First-principles data

formula, symmetry, case, functional, remark, result
Sr8Ca, I4/mmm, "(100) surface, 12.4 Å film", r²SCAN, doubtful, density of states within about 0.2 eV of the Fermi energy 1.406 states/eV per atom
ordered In0.6Ga0.4As0.4Sb0.6, Imm2, "neutral missing Ga atom (v_Ga) (site 1 of 2), 30-atom simulation cell", HSE06, -, theoretical highest occupied to lowest unoccupied eigenvalue gap 0.000 eV
Cs2NaLaBr4Cl2, I4/mmm, -, PBEsol, -, mean atomic volume 36.0 A^3/atom
BaAgSi, P63/mmc, -, r²SCAN, -, density of states within about 0.2 eV of the Fermi energy 0.760 states/eV per atom
LaVO4(001) slab, I41/a, slab thickness = 11.9 Å, HISS, doubtful: it includes the strain energy of another functional's geometry, γ_surf 0.69 J m⁻²
Ba4CuZn(101) slab, P4/mmm, slab thickness = 11.5 Å, r2SCAN+rVV10+SOC, -, density of states within about 0.2 eV of the Fermi energy 0.991 states/eV per atom
andalusite (Al2SiO5), -, "Li substituting for Si (Li_Si), sublattice concentration 1/4", PBEsol, -, substitution energy E_sub 9.97 eV
Hf2Zr7, P-62m, -, HSE06, -, density of states within about 0.4 eV of the Fermi energy 0.801 states/eV per atom
AgCdGaTe3(010) slab, Cm, slab thickness = 8.9 Å, HISS+SOC, -, electron affinity χ 3.49 eV
ordered Rb0.25K0.75CO, Amm2, -, HSE06, -, theoretical energy gap 3.43 eV
NbRu3, -, "(0001) slab, ca. 9 Å thick, outermost ruthenium exchanged for cobalt", r²SCAN, -, total magnetic moment per atom 0.64 μB/atom
ordered In0.625Ga0.375As, Pm, "neutral Ga-on-In antisite (Ga_In) (site 2 of 5), 32-atom simulation cell", r2SCAN0+SOC, -, theoretical largest energy gap near the Fermi level 1.206 eV; theoretical highest occupied to lowest unoccupied eigenvalue gap 1.206 eV
Ti4CuZn(110) slab, P4/mmm, slab thickness = 10.3 Å, LDA, -, density of states within about 0.2 eV of the Fermi energy 1.359 states/eV per atom
scheelite-type GdVO4(001) slab, -, slab thickness = 11.3 Å, PBEsol, -, VBM depth below vacuum 7.15 eV
Zr7C3N4, C2/m, "neutral N self-interstitial (N_i), 42-atom simulation cell", HISS, -, density of states within about 0.4 eV of the Fermi energy 0.204 states/eV per atom
HfRuCoAl(110) slab, F-43m, slab thickness = 4.3 Å, HSE06, doubtful: it includes the strain energy of another functional's geometry, γ_surf 2.50 J m⁻²